Computed values

WGeSi in I4mm, No. 107, Sb on the Si site (Sb_Si), 1 out of 9
functional: DFT-PBE
unit-cell edge length a: 3.312 Å
c: 8.176 Å
average distance from the impurity site to the 10 nearest atoms: 2.769 Å
change in average atomic volume: 2.673 %